Simulation summary

Q: What does HSE give for Sn_Zr in baddeleyite (zirconium dioxide) (charge +1, spin 1/2, about C1 symmetry, nucleus: Zr with 7 O at 2.05 to 2.27 Å, 2.27 Å from the atom with the most spin) (remark: the isotropic part is numerically unsure by about 3 MHz; the isotropic part lacks core polarization)?
A: The isotropic ⁹¹Zr hyperfine coupling a is 8.94 MHz.

Task: estimate the PBEsol on HSE06 geometries result for the (H_i + O_i) complex in HfZrO4 (HZO) [Pc] (polar orthorhombic phase, Hf and Zr in alternate (001) planes, charge 0, spin 1/2, about C1 symmetry, nucleus: Zr with 7 O at 2.10 to 2.24 Å, 3.6 Å from the atom with the most spin) (remark: this charge is never the stable one; the isotropic part is numerically unsure by about 3 MHz; the isotropic part lacks core polarization).
Answer: isotropic ⁹¹Zr hyperfine coupling a 7.20 MHz